Computed values

| Compound | Space group | Theory | Remark | Energy of mixing from LaScO3 and YScO3 in the Pnma structure [meV/atom] |
|---|---|---|---|---|
| LaYSc2O6 | Pmn21 | LDA | doubtful: it includes the strain energy of another functional's geometry | 9.43 |